Simulation summary

HISS predicts that the (100) surface of Rh4Co5 (I4/mmm) (7.7 Å film) (remark: doubtful: the run may have ended in a false, metastable or unconverged electronic or spin state) has a magnetic moment per atom of 1.7 μ_B/atom.
hybrid DFT (HSE06) gives WSe3O12 (C2) (remark: doubtful: it includes the strain energy of another functional's geometry) an energy of mixing ΔE_mix (reference states: SeO3 and WO3, both in space group P6322) of -13.15 meV/atom.
hybrid DFT (HSE06) predicts that a ScPdAuAg(100) slab (I-4m2, tetragonal) (4.0-Å-thick slab) has a calculated VBM–CBM gap of 0.0 eV.
DFT-PBEsol gives a SrAc2S2H4(100) slab (I4/mmm, tetragonal) (4.2-Å-thick slab) a surface energy σ of 0.8 J/m².
DFT-PBEsol predicts that a neutral Mg vacancy (V_Mg) in MgZnO2 (Pmc21, orthorhombic) (32 atoms/cell) has a total magnetization of the cell of 2 Bohr magnetons and a largest on-site spin moment of 0.270 Bohr magnetons.
optB88-vdW predicts that a Ni atom occupying an Al lattice site (Ni_Al) (next to 8 Al and 4 Ti) in TiAl2 (I41/amd, tetragonal) (1 out of 16) (remark: doubtful: it includes the strain energy of another functional's geometry) has a substitution energy of -0.1 eV.
SevenNet-l3i5 (machine-learned potential) gives InGa2N2As (P3m1, trigonal) a c44 of 28.47 GPa, a polycrystalline Poisson's ratio ν (Hill average) of 0.339, a Vickers hardness predicted by an empirical model of 4.968 GPa, a longitudinal wave velocity of the polycrystalline aggregate of 4.780 km/s, a polycrystalline transverse sound velocity of 2.361 km/s and a Debye temperature Θ_D from the average sound velocity of 308.4 K.
HISS+SOC gives a (100) film of NbNiAs (about 9 Å thick, with Sb for the outermost As) a density of states N(E) averaged over approximately E_F ± 0.2 eV of 0.365 states/eV per atom.
DFT (LDA) gives the neutral Al self-interstitial (Al_i) in ScAlN2 (Pmc21, orthorhombic) (32 atoms/cell) a calculated maximum gap around the Fermi energy of 1.261 eV and a calculated gap between the highest occupied and lowest unoccupied levels of 0.000 eV.
rVV10 predicts that a Zn atom occupying a Bi lattice site (Zn_Bi) in rhombohedral Bi2Se3 (1 out of 14) has a calculated maximum gap around the Fermi energy of 0.393 eV and a calculated gap between the highest occupied and lowest unoccupied levels of 0.000 eV. In experiments on undoped Bi2Se3 (tetradymite, R-3m), the band gap is 0.27 eV (298 K).
hybrid DFT (HSE06) predicts that NbAu4Ag (P4/mmm, tetragonal) has a density of states N(E) averaged over approximately E_F ± 0.4 eV of 0.410 states/eV per atom.
TM predicts that YTi2Rh2 (I4/mmm, tetragonal) (remark: doubtful: it includes the strain energy of another functional's geometry) has a formation energy from the elements of -0.6 eV per atom.